With DFT-PBEsol, we obtain for the point defect Er_{Ca} in K2NiF4-type Ca2SiO4 (1 out of 10) a cell parameter a of 3.567 angstrom, a c lattice constant of 11.60 angstrom, an average of the 9 shortest interatomic distances from the doping site of 2.475 angstrom and a volume change per atom of 0.231 %. With PET-OMat-S (machine-learned potential), we obtain for InPt2Hf2Sb in I-42d a V/N of 21.6 Å³ per atom. With DFT-HSE06, we obtain for the point defect Sn_{Si} (site 1 of 3) in TiFe4Si3 in P4/mmm (1 out of 12) a substitution energy E_sub of 3.21 eV. Calculations on the point defect O_{N} (next to 3 Mo and 3 Ru) in RuCrMo2N4 in P-3m1 (1 out of 16) with DFT-r2SCAN yield a cell parameter a of 2.873 angstrom, a c lattice constant of 11.02 angstrom, an average of the 6 shortest interatomic distances from the doping site of 2.283 angstrom and a volume change per atom of 3.560 %. Calculations on the neutral point defect v_{Br} (3-fold site) in ThCs2Br5I in I4mm (supercell size: 36 atoms, reference: pure elements) with DFT-PBEsol yield an E_f of 3.94 eV. Calculations on a film with its surfaces parallel to the (0001) planes of Cu2IrMg4 (approximately 14 Å thick, indexed in the ordered unit cell, with In on the outermost Mg sites) with vdW-DF-cx yield an electronic DOS in a window of about ±0.2 eV centered on the Fermi energy of 0.461 states/eV per atom. With DFT (LDA), we obtain for Nb6SeS in Pm-3 an electronic DOS in a window of about ±0.4 eV centered on the Fermi energy of 0.577 states/eV per atom. Calculations on a (100) film of KNa2VSe4 (about 11 Å thick (on the ordered crystal's own axes)) with DFT-PBEsol yield a CBM depth below vacuum of 4.62 eV.